Computed values

## C20H24N2O10 [P-1]
r2SCAN+rVV10 results
EFG tensor eigenvalue V_zz for N: -2.88 ×10²¹ V/m²
N quadrupolar asymmetry parameter η_Q: 0.76
modulus of the nitrogen nuclear quadrupole coupling e²Qq/h: 1.42 MHz
highest pure quadrupole resonance frequency of nitrogen: 1.34 MHz

## Rb2TcI4Br2 [C2/m]
r2SCAN+rVV10 results
Bader partial charge averaged over Rb sites: 0.85 e
Bader partial charge averaged over Tc sites: 1.17 e
Bader partial charge averaged over I sites: -0.45 e
Bader partial charge averaged over Br sites: -0.54 e

## La2InGa3 [Fmmm]
r2SCAN meta-GGA results
σ_abs/V for a small spherical nanoparticle in water at λ = 400–700 nm: 14 μm²/μm³
σ_abs/V for a small spherical nanoparticle in water at λ = 700–1350 nm: 4.8 μm²/μm³

## Ti3Ni2Pd2Sb4 (titanium nickel palladium antimonide) [Pm]
r2SCAN meta-GGA results
Ti 3d PDOS per atom integrated over occupied states: 2.9
occupied Ti 3d band center relative to the Fermi level: -2.00 eV
Ni 3d PDOS per atom integrated over occupied states: 8.9
occupied Ni 3d band center relative to the Fermi level: -2.32 eV
Pd 4d PDOS per atom integrated over occupied states: 9.4
occupied Pd 4d band center relative to the Fermi level: -3.64 eV

## Ca2Pd4GeAs3 [P-4m2]
r2SCAN meta-GGA results
As 4s PDOS per atom integrated over occupied states: 1.7
occupied As 4s band center relative to the Fermi level: -11.48 eV
As 4p PDOS per atom integrated over occupied states: 3.9
occupied As 4p band center relative to the Fermi level: -3.71 eV

## Nb12CuAl3 [Pmmm]
r2SCAN meta-GGA results
imaginary part of the interband dielectric function at 3 eV: 20
imaginary part of the interband dielectric function at 5 eV: 11

## V7S8 [P-1]
r2SCAN meta-GGA results
V 3d PDOS per atom integrated over occupied states: 3.8
occupied V 3d band center relative to the Fermi level: -2.06 eV
S 3p PDOS per atom integrated over occupied states: 4.8
occupied S 3p band center relative to the Fermi level: -4.49 eV

## Zr3SnN (zirconium tin nitride) [Cmcm]
r2SCAN meta-GGA results
remark: metallic, and in good metals electrons carry most of the heat
bulk-to-shear modulus ratio: 2.05
P-wave velocity V_P: 5.69 km s⁻¹
transverse speed of sound: 3.09 km s⁻¹
mean acoustic wave velocity: 3.45 km s⁻¹
Debye characteristic temperature: 389 K
κ_ph,min: 0.95 W/m·K

## K2Na3P3O10 [C2/c]
r2SCAN shifted to the HSE06 gap results
direct optical absorption onset E_onset at 1 μm⁻¹: 7.80 eV
calculated offset of the absorption onset above the band gap: 1.49 eV
direct optical absorption onset E_onset at 10 μm⁻¹: 8.64 eV
optical absorption coefficient for vertical transitions at a wavelength of 589 nm: 0.00 per μm
ideal solar conversion efficiency of a 0.5 micron thick PV cell without phonon-assisted absorption: 0.0 %

## Nb2V4Co3C3 [C2/c]
r2SCAN meta-GGA results
ρλ along the worst axis: 25.9 ×10⁻¹⁶ Ω m²
transport spin polarization: 1 %

## RbZn2P3O10 [C2/c]
r2SCAN with spin–orbit coupling results
spin splitting of the valence band: 0.00 meV
α (VB spin splitting): 0.00 eV Å
magnitude of the conduction-band spin splitting: 0.00 meV
CB spin-splitting coefficient α: 0.00 eV Å

## LaCrB4 (lanthanum chromium boride) [Pbam]
r2SCAN meta-GGA results
largest spin magnetic moment in an atom-centered sphere: 1.89 μB
energy by which the best altermagnetic configuration is favored over the best non-altermagnetic one: -244 meV per magnetic atom

## C6H24Br2N4O2 [P2_1/c]
r2SCAN+rVV10 results
electron effective mass at 2° from the a axis: 0.69 mₑ
conduction-band effective mass along b: 0.91 mₑ
m_e* at 2° from the ab-plane normal: 1.7 mₑ

## EuZrSe3 (europium zirconium selenide) [Pnma]
r2SCAN meta-GGA results
magnetization M: 0.0 μ_B/atom

## intermetallic BaMn2Sn2 [I4/mmm]
r2SCAN meta-GGA results
magnitude of the spin contribution to the manganese magnetic moment in the presence of SOC: 4.14 μB

## KNa3TcO5 (potassium sodium technetium oxide) [C2/m]
HSE06 hybrid DFT results
calculated band gap: 1.8 eV

## C12H10N4O2 [C2/c]
r2SCAN+rVV10 shifted to the HSE06 gap results
n(589 nm) at 24° from c: 1.64
real part of the refractive index for E ∥ b at 589 nm: 1.82
principal refractive index at 589 nm (30° from a): 2.00

## Cr5Mn [Cmmm]
r2SCAN meta-GGA results
magnetization M: 0.2 μ_B/atom

## intermetallic La2Cu2Zn15 [R-3m]
r2SCAN meta-GGA results
optical reflectivity R at 450 nm: 65 %
optical reflectivity R at 550 nm: 65 %
optical reflectivity R at 633 nm: 62 %
optical reflectivity R at 650 nm: 62 %

## Sc2CoNi3Si4 (scandium cobalt nickel silicide) [P-4m2]
r2SCAN meta-GGA results
shear modulus G: 71.8 GPa
elastic modulus (E): 187 GPa
Poisson coefficient: 0.30
ρ: 5.35 g/cm³
hydrostatic bulk modulus: 157 GPa
universal anisotropy index A^U: 0.31

## K3Ca2PtO6 (potassium calcium platinum oxide) [C2/m]
r2SCAN meta-GGA results
ΔH_f: -1.9 eV per atom

## La5YS6 [C2/m]
r2SCAN meta-GGA results
plasma frequency: 5.18 eV
Fermi-surface rms average of v_F: 6.60 ×10⁵ m/s
figure of merit ρ_0λ: 12.8 ×10⁻¹⁶ Ω m²
smallest intraband plasma frequency: 5.10 eV
largest principal plasma frequency: 5.26 eV
ρλ product along the best axis: 12.6 ×10⁻¹⁶ Ω m²

## intermetallic ScPd2Ga [P6_3/mmc]
r2SCAN meta-GGA results
Fermi-level DOS projected onto Sc 3d orbitals (per eV per Sc atom): 0.87
Fermi-level DOS projected onto Pd 4d orbitals (per eV per Pd atom): 0.18
Fermi-level DOS projected onto Ga 4s orbitals (per eV per Ga atom): 0.042
Fermi-level DOS projected onto Ga 4p orbitals (per eV per Ga atom): 0.89

## intermetallic Y3Pd5Al [Imma]
r2SCAN meta-GGA results
Y 4d PDOS per atom integrated over occupied states: 1.9
occupied Y 4d band center relative to the Fermi level: -2.49 eV
Pd 4d PDOS per atom integrated over occupied states: 9.3
occupied Pd 4d band center relative to the Fermi level: -3.30 eV
Al 3p PDOS per atom integrated over occupied states: 2.2
occupied Al 3p band center relative to the Fermi level: -3.14 eV